r2SCAN gives the Ni-S pair (Ni on Cu's site and S on Cu's site) in Cu (Fm-3m) (108-site supercell, 3.66 Å apart, on lattice sites 3.57 Å apart, sharing 4 host neighbours) a shortest S-Cu interatomic distance of 2.54 Å and a displacement of S from the ideal lattice site of 0.04 Å.